Simulation summary

According to HSE06, a neutral germanium antisite on the titanium site in Ni6TiGe (space group P4/mmm, no. 123) (32-atom cell, from the pure elements) (remark: doubtful: it includes the strain energy of another functional's geometry) has an E_form of 0.90 eV. According to r²SCAN, a neutral molybdenum antisite on the tantalum site in Mo2W5Ta (space group I4/mmm, no. 139) (32-atom cell) has a D(E) averaged from about 0.4 eV below to about 0.4 eV above E_F of 0.419 states/eV per atom. At the r2SCAN+rVV10 level, Ni substituting for Pd (next to 12 Cu) in Pd3Cu7 (space group P-1) (1 in 9) shows a D(E) averaged from about 0.4 eV below to about 0.4 eV above E_F of 0.391 states/eV per atom. At the r²SCAN level, a neutral phosphorus interstitial in Ga8P5Sb3 (space group R3, no. 146) (32-atom cell, from the pure elements) shows an E_form of 2.26 eV.